First-principles data

formula, symmetry, method, "ε″ (interband, 0.5 eV)", "ε″ (interband, 0.75 eV)", "ε″ (interband, 1 eV)", "ε″ (interband, 1.25 eV)", "ε″ (interband, 1.5 eV)", "ε″ (interband, 2 eV)"
BaNiSi, Pnma, r2SCAN meta-GGA, 43, 49, 31, 15, 11, 9.4
Ca3In2Ge3, Cmcm, r2SCAN meta-GGA, 35, 33, 21, 20, 19, 25